Simulation summary

CdGa4Bi4Te in R3m, under biaxial strain of +1.5% in the (11-20) plane | HSE06 | ΔE vs. the undeformed cell 3.764 meV per atom | average in-plane stress (σ_xx + σ_yy)/2 (tensile > 0) 1.256 GPa
Cs2AgBiCl6 double perovskite in Fm-3m, under biaxial strain of -0.8% in the (001) plane | rev-vdW-DF2 | ΔE vs. the undeformed cell 0.697 meV per atom | average in-plane stress (σ_xx + σ_yy)/2 (tensile > 0) -0.451 GPa
In2Si2S3O3 in P1, -1% [001] uniaxial strain | PBEsol | ΔE vs. the undeformed cell 0.457 meV per atom | uniaxial stress (+ tensile, − compressive) -0.852 GPa
Sb4Se4TeS in P2/m, -0.5% biaxial strain in the (001) plane | r2SCAN+D3(BJ) | ΔE vs. the undeformed cell 0.403 meV per atom | average in-plane stress (σ_xx + σ_yy)/2 (tensile > 0) -0.469 GPa
SnPbGe4S2Te4 in Cm, under biaxial strain of +1.5% in the (001) plane | r²SCAN | ΔE vs. the undeformed cell 1.753 meV per atom | average in-plane stress (σ_xx + σ_yy)/2 (tensile > 0) 0.664 GPa
hexagonal La2O3 in P-3m1, +3.6% shear strain between [0001] and [11-20] | PBEsol | ΔE vs. the undeformed cell 4.178 meV per atom | tangential stress 2.333 GPa
Y2O2Te in I4/mmm, under biaxial strain of +1.6% in the (110) plane | PBEsol | ΔE vs. the undeformed cell 4.869 meV per atom | average in-plane stress (σ_xx + σ_yy)/2 (tensile > 0) 2.675 GPa
ordered Hg0.6Zn0.4Te in I-4m2, +1.2% [001] uniaxial strain | Stillinger-Weber (force field) | ΔE vs. the undeformed cell 0.511 meV per atom | uniaxial stress (+ tensile, − compressive) 0.436 GPa
ZnAlAsSe in R3m, under biaxial strain of -0.5% in the (0001) plane | PET-OMAD-S (machine-learned potential) | ΔE vs. the undeformed cell 0.501 meV per atom | average in-plane stress (σ_xx + σ_yy)/2 (tensile > 0) -0.708 GPa
AgSnSb in F-43m, +0.75% [001] uniaxial strain | LDA | ΔE vs. the undeformed cell 0.044 meV per atom | uniaxial stress (+ tensile, − compressive) 0.237 GPa
Sn2PtS3Se3 in Cm, +2% biaxial strain in the (001) plane, other dimensions held | rVV10 | ΔE vs. the undeformed cell 8.934 meV per atom | average in-plane stress (σ_xx + σ_yy)/2 (tensile > 0) 2.890 GPa
InSn in P4/mmm, -1% [100] uniaxial strain | HSE06 (remark: doubtful: the k-mesh, or the interpolation on it, may be too coarse) | ΔE vs. the undeformed cell 0.779 meV per atom | uniaxial stress (+ tensile, − compressive) -1.063 GPa
A15 V3Au in Pm-3n, under biaxial strain of +2.4% in the (001) plane | HSE06 | ΔE vs. the undeformed cell 23.95 meV per atom | average in-plane stress (σ_xx + σ_yy)/2 (tensile > 0) 10.78 GPa
Zr2MoAu in Fm-3m, under biaxial strain of +2% in the (001) plane | EAM (force field) | ΔE vs. the undeformed cell 1.290 meV per atom | average in-plane stress (σ_xx + σ_yy)/2 (tensile > 0) 0.643 GPa
MoSnO4 in P213, under biaxial strain of +3% in the (001) plane | r²SCAN | ΔE vs. the undeformed cell 3.477 meV per atom | average in-plane stress (σ_xx + σ_yy)/2 (tensile > 0) 1.012 GPa
CdSn2Se2Te in P3m1, +1.5% biaxial strain in the (0001) plane | PET-MAD-S 1.6 (machine-learned potential) | ΔE vs. the undeformed cell 2.821 meV per atom | average in-plane stress (σ_xx + σ_yy)/2 (tensile > 0) 1.073 GPa
zinc-blende BeO, under biaxial strain of -1% in the (110) plane | PBEsol | ΔE vs. the undeformed cell 2.610 meV per atom | average in-plane stress (σ_xx + σ_yy)/2 (tensile > 0) -5.379 GPa
Cs2CdS2 in Ibam, under biaxial strain of -1.6% in the (010) plane | MS1 | ΔE vs. the undeformed cell 2.582 meV per atom | average in-plane stress (σ_xx + σ_yy)/2 (tensile > 0) -0.641 GPa
Ag2CdGeSe2Te2 in C2, +0.5% [010] uniaxial strain | r²SCAN | ΔE vs. the undeformed cell 0.056 meV per atom | uniaxial stress (+ tensile, − compressive) 0.123 GPa
NaYAs2O7 in C2, -1% uniaxial strain along [100] | r²SCAN | ΔE vs. the undeformed cell 0.411 meV per atom | uniaxial stress (+ tensile, − compressive) -0.912 GPa
MgZnIn4O8 in F-43m, under uniaxial strain of -2.25% in the [111] direction, other dimensions fixed | r2SCAN+rVV10 | ΔE vs. the undeformed cell 5.244 meV per atom | uniaxial stress (+ tensile, − compressive) -5.970 GPa
zinc-blende SiGe in F-43m, +2% biaxial strain in the (110) plane, other dimensions held | SevenNet-0 (machine-learned potential) | ΔE vs. the undeformed cell 9.243 meV per atom | average in-plane stress (σ_xx + σ_yy)/2 (tensile > 0) 3.243 GPa
ZnBeSe2 in I-42d, sheared by +4.5% between the [110] and [001] axes | CHGNet 0.3.0 (machine-learned potential) | ΔE vs. the undeformed cell 2.985 meV per atom | tangential stress 1.096 GPa
NaLuS2 in R-3m, +1.5% biaxial strain in the (0001) plane | PBEsol | ΔE vs. the undeformed cell 3.706 meV per atom | average in-plane stress (σ_xx + σ_yy)/2 (tensile > 0) 1.838 GPa